Calculated properties

r2SCAN predicts that Ca3ZnO in Pm-3m has a formation energy of -1.33 eV/atom. r²SCAN+rVV10 predicts that C9H9NO3S in No. 2 has an elastic constant (C45) of 1.2 GPa, an elastic constant (C46) of -0.2 GPa and an elastic constant (C56) of 0.5 GPa.